compound & symmetry & system & theory & remark & result \\
\hline
PtRhScY(1 1 0) surface & P4mm, no. 99 & 7.0 Å thick & r²SCAN+SOC & - & surface energy 1.3 J/m² \\
Ni4Zn & I4/m & (101) surface, 8.9 Å film & MACE-MPA-0 (machine-learned potential) & - & surface energy 2.5 J/m² \\
Nb$_{3}$Ti$_{2}$N$_{5}$(1 1 0) surface & I4/mmm, no. 139 & 6.5 Å thick & HSEsol & - & work function 2.7 eV \\
Zn$_{5}$S$_{3}$Se$_{2}$(0 1 0) surface & Imm2, no. 44 & 9.7 Å thick & DFT-LDA & - & ionization potential 5.9 eV \\
CaCuZnAl & R3m & neutral Cu vacancy, 32-atom cell, from the pure elements & DFT (PBEsol) & - & defect formation energy 0.9 eV \\
ScGeTe(1 0 0) surface & P4/nmm, no. 129 & 5.7 Å thick & r2SCAN meta-GGA & - & computed band gap 0.0 eV \\
MgCdS2 & Pna21 & (100) surface, 3.5 Å film & HSE06 hybrid DFT & - & ionization potential 6.7 eV \\
B2 CuPd & Pm-3m, no. 221 & Na$_{Cu}$, 1 in every 16 substituted & HSEsol & doubtful: the average over energy may be far from the value at the Fermi level itself, and can even change the other way & density of states within about 0.4 eV of the Fermi level 0.293 states/eV per atom \\